hexagonal Ra3Ga (P63/m, #176) by r2SCAN → formation energy per atom -0.14 eV/atom
MgCd2ZnTe4 (I-4) by HSE06 → formation energy per atom -0.71 eV/atom
tetragonal TiSi2O6 (P42/mnm, #136) by r2SCAN → formation energy per atom -2.95 eV/atom
tetragonal TlAsO4 (I41/a, #88) by r2SCAN+rVV10 → formation energy per atom -1.20 eV/atom
hexagonal YAl3Ge3 (P63mc, #186) by r2SCAN → formation energy per atom -0.35 eV/atom
hexagonal CsHgTl4 (P-6m2, #187) by r2SCAN → formation energy per atom -0.08 eV/atom
Dy4Bi3Te (I4/mmm) by r2SCAN+rVV10 → formation energy per atom -1.25 eV/atom
cubic CsVN2 (Fd-3m, #227) by r2SCAN → formation energy per atom -0.96 eV/atom
RbZn4P3 (P4/mmm) by HSE06 → formation energy per atom -0.39 eV/atom
trigonal KGaPH (P3m1, #156) by r2SCAN+rVV10 → formation energy per atom -0.50 eV/atom
hexagonal BaAu3Zn2 (P6/mmm, #191) by r2SCAN → formation energy per atom -0.50 eV/atom
hexagonal Ni3InGa2 (P6/mmm, #191) by PBEsol → formation energy per atom -0.36 eV/atom
monoclinic Bi3MoO7 (C2, #5) by HSE06 → formation energy per atom -1.37 eV/atom
rhombohedral HgInAsSe (R3m, #160) by r2SCAN+rVV10 → formation energy per atom -0.32 eV/atom
trigonal CaCu2S2 (P-3m1, #164) by optB86b-vdW → formation energy per atom -1.02 eV/atom
InGa3O6 (Cm) by r2SCAN → formation energy per atom -1.93 eV/atom